- Sc(NO3)3 in P21/c: r2SCAN+rVV10 Vzz(Sc) -2.44 ×10²¹ V/m², EFG asymmetry parameter η at the Sc site 0.93, magnitude of CQ(Sc) 13.0 MHz, maximum scandium nuclear quadrupole resonance (NQR) frequency 2.52 MHz
- tetragonal YAl₈ in #139: DFT-r2SCAN mean interband ε″ (800–2500 nm) 86
- orthorhombic Cs₃ClF₆ in #71: r2SCAN shifted to the HSE06 gap na(589 nm) 1.46, b-axis refractive index at 589 nm 1.66, nc(589 nm) 1.66
- K4Pu3TiSe8 in R-3m: r2SCAN+rVV10 barycentre of the filled part of the Ti 3d band referenced to the valence band edge Ev -1.98 eV, per-atom electron population of the occupied Se(4p) states 4.7, barycentre of the filled part of the Se 4p band referenced to the valence band edge Ev -2.69 eV
- monoclinic Zr₂TiNi₄As₄ in #6: DFT-r2SCAN unscreened plasma frequency 0.96 eV, Fermi-surface rms average of vF 1.88 ×10⁵ m/s, λ × ρ0 109 ×10⁻¹⁶ Ω m², lowest plasma frequency ωp 0.71 eV, Drude plasma energy (maximum over directions) 1.15 eV, electrical resistivity times electron mean free path (ρ·λ) for transport along the best axis 77.6 ×10⁻¹⁶ Ω m²
- orthorhombic VNiPt in #47: DFT-r2SCAN mean interband ε″ (800–2500 nm) 38
- Pd2Ag3Au in P-3m1: DFT-r2SCAN per-atom electron population of the occupied Pd(4d) states 9.4, occupied Pd 4d band center relative to the Fermi level -2.11 eV, per-atom electron population of the occupied Ag(4d) states 9.9, occupied Ag 4d band center relative to the Fermi level -4.57 eV, per-atom electron population of the occupied Au(5d) states 9.8, occupied Au 5d band center relative to the Fermi level -4.27 eV
- rhombohedral Zr₃N₂ in #167: DFT-r2SCAN mean Bader effective charge QB of Zr 1.29 e, mean Bader effective charge QB of N -1.93 e
- MgAlF5 in C2/c: DFT-r2SCAN mean Bader effective charge QB of Mg 1.81 e, mean Bader effective charge QB of Al 2.65 e, mean Bader effective charge QB of F -0.89 e
- cubic HfRhIrSn in #216: DFT-r2SCAN unscreened plasma frequency 2.16 eV, Fermi-surface rms average of vF 2.44 ×10⁵ m/s, λ × ρ0 32.2 ×10⁻¹⁶ Ω m²
- orthorhombic CoGa₃ in #63: DFT-r2SCAN magnetization M 0.00 μB per atom
- trigonal MgAl₂Ge₂ in #164: DFT-r2SCAN formation enthalpy -0.13 eV/atom
- CaZn3Al4 in P4/mmm: DFT-r2SCAN 3d-projected local density of states at the Fermi level per eV per calcium atom 0.30, 3d-projected local density of states at the Fermi level per eV per zinc atom 0.011, 3p-projected local density of states at the Fermi level per eV per aluminum atom 0.29
- orthorhombic V₅Fe₆Zn in #71: DFT-r2SCAN per-atom electron population of the occupied V(3d) states 4.0, occupied V 3d band center relative to the Fermi level -2.42 eV, per-atom electron population of the occupied Fe(3d) states 6.7, occupied Fe 3d band center relative to the Fermi level -3.09 eV, per-atom electron population of the occupied Zn(3d) states 9.9, occupied Zn 3d band center relative to the Fermi level -7.47 eV
- Ti4Nb3Bi in P4/mmm: DFT-r2SCAN C11 165 GPa, C12 87.0 GPa, C13 104 GPa, C33 162 GPa, C44 59.8 GPa, C66 32.3 GPa
- monoclinic K₃La₂AcSe₆ in #12: r2SCAN+rVV10 shifted to the HSE06 gap index of refraction at 589 nm for light polarized perpendicular to the ab-plane 2.25, b-axis refractive index at 589 nm 2.41, na(589 nm) 2.41
- tetragonal Sr₅Zn₂Al in #140: DFT-r2SCAN modulus of rigidity 13.7 GPa, E 34.5 GPa, Poisson's ratio ν 0.26, calculated density 3.40 g/cm3, B 23.7 GPa, universal elastic anisotropy (AU) 0.37
- tetragonal BaLaMg₂ in #123: DFT-r2SCAN imaginary dielectric function ε2 (interband only) at 3 eV 8.4, imaginary dielectric function ε2 (interband only) at 5 eV 3.6
- tetragonal Ca₂MgAu₃Ge₄ in #115: DFT-r2SCAN imaginary dielectric function ε2 (interband only) at 3 eV 12, imaginary dielectric function ε2 (interband only) at 5 eV 6.5
- tetragonal La₂CrRh₃As₄ in #115: DFT-r2SCAN theoretical band gap 0.00 eV
- CaScPd2Al4 in Amm2: DFT-r2SCAN unscreened plasma frequency 4.25 eV, Fermi-surface rms average of vF 5.03 ×10⁵ m/s, λ × ρ0 14.6 ×10⁻¹⁶ Ω m², lowest plasma frequency ωp 3.89 eV, Drude plasma energy (maximum over directions) 4.73 eV, electrical resistivity times electron mean free path (ρ·λ) for transport along the best axis 12.6 ×10⁻¹⁶ Ω m²
- PbZrO3 in Pnma: DFT-r2SCAN b-axis electron effective mass 0.28 m_0, electron effective mass along c 0.51 m_0, me*[100] 0.57 m_0
- monoclinic Na₃MgCo₂O₆ in #5: r2SCAN+U dNN(Co–O) 1.92 Å, dNN(Mg–O) 2.05 Å, dNN(Na–O) 2.26 Å
- trigonal Cs₃KCd₂Br₈ in #164: r2SCAN+rVV10 conduction-band effective mass 0.42 m_0
- AgBiGe2Se6 in C2/c: r2SCAN+rVV10 Vzz(Ge) -1.79 ×10²¹ V/m², EFG asymmetry parameter η at the Ge site 0.68, magnitude of CQ(Ge) 8.48 MHz, maximum germanium nuclear quadrupole resonance (NQR) frequency 1.36 MHz
- monoclinic Li₃La₂CeS₆ in #12: DFT-HSE06 theoretical band gap 2.71 eV
- tetragonal Y₂NiAl₇ in #109: DFT-r2SCAN (remark: metallic, and in good metals electrons carry most of the heat) bulk-to-shear modulus ratio 1.81, longitudinal sound velocity 6.39 km s⁻¹, transverse sound velocity 3.60 km s⁻¹, mean sound velocity vm 4.01 km s⁻¹, Debye temperature 450 K, κ_min 1.1 W/m·K
- monoclinic C₁₁H₁₁ClO₃ in #4: r2SCAN+rVV10 conduction-band effective mass 8.50 m_0
- tetragonal Ba₅InSi₂ in #140: DFT-r2SCAN bulk modulus 23 GPa
- monoclinic SrIn₂PaI₈ in #10: r2SCAN+rVV10 dNN(Pa–I) 2.98 Å, dNN(In–I) 3.24 Å, dNN(Sr–I) 3.24 Å
- tetragonal Na₃FeH₇ in #136: DFT-r2SCAN per-atom electron population of the occupied Fe(3d) states 7.1, barycentre of the filled part of the Fe 3d band referenced to the valence band edge Ev -1.28 eV, per-atom electron population of the occupied H(1s) states 1.3, barycentre of the filled part of the H 1s band referenced to the valence band edge Ev -3.42 eV
- orthorhombic Y₄CoCu₃ in #25: DFT-r2SCAN d ln M/d ln V 2.05, B 68.2 GPa